* Ge4Se3S, sheet: DFT (PBEsol) theoretical E_gap 1.15 eV
* alumotantite (AlTaO4), (010) facet, 5.7 Å slab: PBE0@PBE theoretical lowest direct band-gap energy E_dir 6.958 eV
* brannerite CdV2O6 (010), 3.5 Å slab: DFT (PBEsol) ionization potential (IP) 7.65 eV
* Cu4Cd2Sn2Te7S [Cm, monoclinic]: PET-OMAD-S (machine-learned potential) bulk modulus K 50 GPa